{"formula": "ligand-transfer intermediate in the gas-phase reaction ReF₆ + AlH₃ → ReHF₅ + AlH₂F", "case": "doublet, with both the old and the new bonds", "xc": "ωB97X-D3(BJ)", "separation of the aluminum and fluorine atoms between which the reaction forms a bond [angstrom]": 1.76, "MBO of the Al–F bond that forms in the reaction": 0.70}
{"formula": "ligand-transfer intermediate in the gas-phase reaction Ir(CH₃)₃F₃ + Al(CH₃)₃ → Ir(CH₃)₄F₂ + Al(CH₃)₂F", "case": "doublet, whose only reacting bonds are the old Al-C and the new Al-F, off the path", "xc": "ωB97X-D3(BJ)", "separation of the aluminum and fluorine atoms between which the reaction forms a bond [angstrom]": 1.69, "MBO of the Al–F bond that forms in the reaction": 0.92}
{"formula": "pre-reaction complex of the gas-phase ligand exchange AlH₂F + BH₃ → AlH₃ + BH₂F", "case": "singlet", "xc": "ωB97X-D3(BJ)", "r(Al–F) of the scissile bond [angstrom]": 1.65, "Mayer bond order for the aluminum–fluorine bond that undergoes cleavage in the reaction": 1.11, "r(B–H) of the scissile bond [angstrom]": 1.28, "Mayer bond order for the boron–hydrogen bond that undergoes cleavage in the reaction": 0.53, "separation of the aluminum and hydrogen atoms between which the reaction forms a bond [angstrom]": 1.75, "MBO of the Al–H bond that forms in the reaction": 0.42}
{"formula": "the transition state of the gas-phase ligand exchange Nb(CH3)3F2 + Al(CH3)3 → Nb(CH3)4F + Al(CH3)2F", "case": "singlet path, step 2 of 2", "xc": "ωB97X-D3(BJ)", "separation of the aluminum and fluorine atoms between which the reaction forms a bond [angstrom]": 1.68, "MBO of the Al–F bond that forms in the reaction": 1.00}
{"formula": "the product complex of the gas-phase ligand exchange ReF6 + Al(CH3)2Cl → ReClF5 + Al(CH3)2F", "case": "doublet", "xc": "ωB97X-D3(BJ)", "separation of the aluminum and fluorine atoms between which the reaction forms a bond [angstrom]": 1.83, "MBO of the Al–F bond that forms in the reaction": 0.55}